First-principles data

Task: estimate the OFR2 result for P substituting for S (site 3 of 4) in NbWS2Se2 in Cm (1 in 8).
Answer: average DOS within approximately ±0.4 eV of the Fermi level 0.457 states/eV per atom

Q: What does vdW-DF3-opt2 give for v(Mg)^{×} (site 2 of 2) in Mg2YSi2 in P4/mmm (30-atom host supercell)?
A: The average DOS within approximately ±0.4 eV of the Fermi level is 0.332 states/eV per atom.

Task: estimate the AM05 result for TaNbMo2 in Pmmm.
Answer: average DOS within approximately ±0.4 eV of the Fermi level 0.718 states/eV per atom

Q: What does HSEsol give for v(Cu)^{×} in Pt3Cu2 in P4/m (30-atom host supercell)?
A: The average DOS within approximately ±0.4 eV of the Fermi level is 0.594 states/eV per atom.

Task: estimate the DFT-r2SCAN result for W(Cr) in CaLa2CrO6 in R-3 (1-in-4 replacement) (remark: doubtful: the cells may differ in a second way, such as a distortion that only some of them made, so their differences needn't come from the stated change).
Answer: average DOS within approximately ±0.4 eV of the Fermi level 0.223 states/eV per atom

Q: What does DFT-r2SCAN give for v(Pd)^{×} in Rh3Pd in I4/mmm (32-atom host supercell)?
A: The average DOS within approximately ±0.4 eV of the Fermi level is 1.454 states/eV per atom.

Task: estimate the SOGGA result for Pb(Ge) (site 1 of 5) in Ti4GaGe7 in C2 (1-in-28 replacement).
Answer: average DOS within approximately ±0.4 eV of the Fermi level 0.307 states/eV per atom

Q: What does optB88-vdW give for Te(Re)^{×} in HfRe3S4Te4 in R3m (24-atom host supercell)?
A: The average DOS within approximately ±0.4 eV of the Fermi level is 0.471 states/eV per atom.

Q: What does TM give for Ti(i)^{×} in Ti5Co3 in P63/mcm (32-atom host supercell)?
A: The average DOS within approximately ±0.4 eV of the Fermi level is 0.962 states/eV per atom.

Task: estimate the TM result for Mn(Si) (site 3 of 3) in Mg9Si5 in P63/m (1-in-10 replacement).
Answer: average DOS within approximately ±0.4 eV of the Fermi level 0.318 states/eV per atom, spin polarization ratio near the Fermi energy -30.97 %, total magnetization of the cell 4.105 Bohr magnetons and maximum site-projected spin moment 3.742 Bohr magnetons

Q: What does WC give for Pd(Pt) in Mo5RuPtAl in Pmm2 (1-in-4 replacement)?
A: The average DOS within approximately ±0.4 eV of the Fermi level is 0.629 states/eV per atom.

Q: What does DFT-PBEsol give for a neutral Al vacancy (next to 4 Co, 3 Cu and 1 Ru) in RuCo2CuAl4 in R-3m (32-atom cell)?
A: The average DOS within approximately ±0.4 eV of the Fermi level is 0.534 states/eV per atom.